DFT results

WMoSe4 (P-6m2), -1% biaxial strain in the (0001) plane by GFN1-xTB (tight binding) (remark: doubtful: it relaxed to a cell whose proportions differ from the given one's by over 8%; without LO-TO splitting) -> highest Γ-point phonon frequency 309 cm-1
La2FeAlO6 (Fm-3m), at 7.5 GPa by PBEsol+U -> mean atomic volume 10.9 Å3/atom
YMg (Pm-3m), on the lattice of YZn by DFT-PBEsol -> elastic modulus C44 65.34 GPa, Poisson's ratio (Hill) 0.303, isotropic aggregate VP 5.505 km/s, transverse elastic wave velocity in the polycrystal 2.928 km/s, θD^el 348.9 K
Cu2CoSnS4 (Fmm2), -1% biaxial strain in the (001) plane by DFT-PBEsol -> magnetic moment per atom 0.00 μB/atom